Formula; System; Functional; Remark; Result
MFM capacitor at V = 0 (film: Pca21 ZrO₂ (111), both electrodes: Ru (0001)); 6 cation planes thick, hcp Ru strained to fit the film, abrupt single-domain model, polarization counted from cubic fluorite, polarized from bottom to top, with one O vacancy just above cation plane 1 from the bottom (by its place in the cubic fluorite), on a site that is threefold in the bulk, one per 46 Å², neutral cell; r²SCAN+rVV10; "not checked against measurements; the vacancy moved to another sort of site, and these values are for that one"; "vacancy formation energy (relative to O2 at 0 K, uncorrected) 3.78 eV; number of electrons that the defect gives the bottom electrode's own atoms (Bader) 0.86; number of electrons that the defect gives the top electrode's own atoms (Bader) 0.02"
capacitor at V = 0 (film: wurtzite AlN (0001), both electrodes: IrO₂ (101) with O termination); 8 cation planes thick, rutile IrO2 strained to fit the film, single domain, polarized from bottom to top, with one N vacancy in the outermost layer at the top interface, one per 50 Å², neutral cell; r²SCAN+rVV10; "not checked against measurements; an electrode reconstructed"; "vacancy formation energy (relative to N2 at 0 K, uncorrected) 3.84 eV; number of electrons that the defect gives the bottom electrode's own atoms (Bader) 0.00; number of electrons that the defect gives the top electrode's own atoms (Bader) 0.72"
wurtzite AlN(0001) thin-film capacitor with its top and bottom Al(111) electrodes shorted together; 8 cation planes thick, fcc Al strained to fit the film, abrupt single-domain model, polarized from bottom to top, with one N vacancy in the layer of cation plane 3 from the bottom, one per 58 Å², neutral cell; RPBE on r²SCAN+rVV10 geometries; "not checked against measurements; an electrode reconstructed"; vacancy formation energy (relative to N2 at 0 K, uncorrected) 4.60 eV
w-AlN(0001) parallel-plate capacitor (CoAl(110) plates, shorted, V = 0); 8 cation planes thick, CsCl-type CoAl strained to fit the film, abrupt single-domain model, polarized from bottom to top, with one N vacancy in the outermost layer at the top interface, one per 42 Å², neutral cell; RPBE on r²SCAN+rVV10 geometries; "not checked against measurements; an energy is sensitive to spin; includes a slide or shear of the stack"; vacancy formation energy (relative to N2 at 0 K, uncorrected) 2.44 eV
MFM capacitor at V = 0 (film: Pca21 Hf₀.₅Zr₀.₅O₂ (111), both electrodes: Ru (0001)); 6 cation planes thick, ordered alloy, hcp Ru strained to fit the film, abrupt single-domain model, polarization counted from cubic fluorite, polarized from bottom to top, with one O vacancy just under cation plane 6 from the bottom (by its place in the cubic fluorite), on a site that is fourfold in the bulk, one per 45 Å², neutral cell; r²SCAN+rVV10; "not checked against measurements; the vacancy moved to another sort of site, and these values are for that one"; "vacancy formation energy (relative to O2 at 0 K, uncorrected) 4.16 eV; number of electrons that the defect gives the bottom electrode's own atoms (Bader) -0.01; number of electrons that the defect gives the top electrode's own atoms (Bader) 0.88"
w-AlN(0001) parallel-plate capacitor (WSi₂(110) plates, shorted, V = 0); 8 cation planes thick, tetragonal WSi2 strained to fit the film, abrupt single-domain model, polarized from bottom to top, with one N vacancy in the outermost layer at the bottom interface, one per 75 Å², neutral cell; LDA on r²SCAN+rVV10 geometries; "not checked against measurements; an electrode reconstructed"; vacancy formation energy (relative to N2 at 0 K, uncorrected) 3.41 eV